Calculated properties

Crystal  Symmetry  Theory  Result
GaCs₂F₅  P4/mmm  PBEsol  hole effective mass (harmonic mean over directions) 4.574 m0; Hill shear modulus 13.64 GPa; modulus of elasticity (Hill average) 34.57 GPa; elastic constant C11 41.16 GPa; elastic constant C12 5.74 GPa
La3BiS3  C2/m  r²SCAN+D3(BJ)-ATM  hole effective mass (harmonic mean over directions) 0.419 m0